* HfZrO4 (Pc), C on O's site next to a vacancy of O, an ordered alloy, in its lowest form at each charge: HSE06 (remark: not checked against measurements) defect relaxation volume in charge state +2 at E_F = E_VBM 3.4 Å3, defect relaxation volume in charge state +2 at E_F = E_CBM 6.8 Å3, slope of defect formation energy vs. (001) biaxial tensile strain, charge state +2, Fermi level at VBM -55 meV/%, strain coefficient of the formation energy for uniaxial stress along [100], tension positive, charge state q = +2, E_F = VBM -7 meV/%
* F on O's site in amorphous In-Ga-Zn oxide (In:Ga:Zn = 1:3:2), at an O site originally bonded to Ga at 1.89 Å, Zn at 1.99 Å, Zn at 1.99 Å, Zn at 2.00 Å, Fermi level at the conduction band minimum, against ½F2 and ½O2: DD-PBE0 (remark: a learned potential made the glass; not checked against measurements; one site in one model; the ion has left its site, so it's more like an interstitial near a neutral vacancy; includes a lasting rearrangement of the glass) energy of formation for charge state -1 0.32 eV